Computed values

At the r2SCAN+rVV10 level, VWCN (space group R3m, #160) (remark: doubtful: it includes the strain energy of another functional's geometry) shows a formation enthalpy of -0.46 eV/atom.
According to PBE, In2Fe2CSe (space group P4mm, #99) (+1.6% biaxial strain in the (001) plane) has a DOS within ~0.2 eV of EF of 0.540 states/eV per atom.
According to optB88-vdW, TiMoS2Se2 (space group P3m1, #156) (on the lattice of WMoS2Se2) has a DOS within ~0.4 eV of EF of 0.298 states/eV per atom.
In the lab, MgSiN2 (Pna21) shows a density of 3140 kg/m³ (ceramic, 300 K). At the PBE+D3(BJ) level, MgSiN2 (space group P-6m2) shows a volumetric mass density of 2.590 g/cc, an average nearest-neighbor distance ⟨dNN⟩ of 1.859 Å, a lattice parameter a of 3.221 Å, a cell length c of 5.738 Å and a mean distance d_avg of the 3 nearest atoms from the Mg site of 1.859 Å.
According to PBE+D3(BJ), WMoS2Te2 (space group Pm, #6) has a lattice parameter a of 6.075 Å, a unit-cell parameter b of 3.245 Å, a cell length c of 13.33 Å, a volumetric mass density of 7.574 g/cc, an average nearest-neighbor distance ⟨dNN⟩ of 2.522 Å and a cell angle beta (conventional cell) of 91.67 deg.
At the PBEsol level, Co2NiSn (space group F-43m, #216) shows a formation enthalpy of 0.04 eV/atom.
According to PBEsol, SrAl2TiO6 (space group P4/mmm, #123) has a volume of 9.8 A^3/atom.
At the revTPSS level, HfNb2N3 (space group P2/m) shows a DOS within ~0.4 eV of EF of 0.406 states/eV per atom.